Calculations on atomic I adsorbed on Ni/Si-terminated NiSi(111) precovered with 0.6 iPr-dad per nm² (1.54 nm² cell, iPr-dad: 1,4-diisopropyl-1,4-diazabutadiene) with r2SCAN+rVV10//rev-vdW-DF2 (remark: the same calculation in rev-vdW-DF2 missed its lab check on clean surfaces; the clean surface's cell may differ in width) yield an adsorption energy relative to that on the clean surface (positive = destabilized) of -0.11 eV. With RPBE//rev-vdW-DF2, we obtain for NH₂NH adsorbate on Rh(111) with a preadsorbed Me-amd density of 2.5 nm⁻² (1.57 nm² cell, Me-amd: N,N'-dimethylacetamidinate) (remark: the same calculation in rev-vdW-DF2 missed its lab check on clean surfaces; the clean surface's cell may differ in width) an adsorption energy relative to that on the clean surface (positive = destabilized) of 0.61 eV.